First-principles data

Crystal & Symmetry & System & experimental value & Method & Result \\
\hline
tetragonal AuAgF4 & No. 140 & - & - & vdW-DF3-opt2 & mass per unit volume 7.11 g/cm3; signed distance to the hull of all other phases (positive above) -69 meV atom⁻¹ \\
Zr2Ta3B3N2 & Cmcm & - & - & DFT (PBE) & net magnetic moment μ 0.00 μB per atom \\
Mn2Au5 & C2/m & - & - & DFT (r2SCAN) & heat of formation -0.26 eV atom⁻¹ \\
cubic NiO & No. 225 & - & formation enthalpy = -244.35 kJ/mol (298 K) & r²SCAN+U & heat of formation -1.23 eV atom⁻¹ \\
rhombohedral TaRbF6 & No. 166 & - & - & DFT (r2SCAN) & average volume per atom 16.8 Å3/atom \\
orthorhombic Hf3YbO7 & No. 63 & - & - & r²SCANh & calculated bandgap 0.67 eV \\
Mg3CoO4 & Pm-3m & - & - & r²SCAN+U & E(lowest non-FM order) − E(FM) -93 meV per magnetic atom \\
tetragonal Mn2SrH6 & No. 109 & transition: Curie & - & PBE force theorem, mean field & mean-field T_C from force-theorem exchange parameters 1322 K \\
VP2S6 & Fdd2 & - & - & r²SCAN+rVV10 & site magnetic moment (max.) 1.15 μ_B; saturation magnetic polarisation J_s 0.06 T; E(lowest non-FM order) − E(FM) 9 meV per magnetic atom \\
hexagonal ZnBaOSe & No. 186 & - & - & DFT (r2SCAN) & mass per unit volume 5.37 g/cm3; signed distance to the hull of all other phases (positive above) 38 meV atom⁻¹; cohesive energy (E_coh) 4.19 eV atom⁻¹ \\
tetragonal BeCaF4 & No. 141 & - & - & DFT (r2SCAN) & G-modulus 31 GPa; Young's modulus E 82 GPa \\
Rb3TaTe4 & P-421c & - & - & DFT (PBE) & calculated bandgap 1.45 eV \\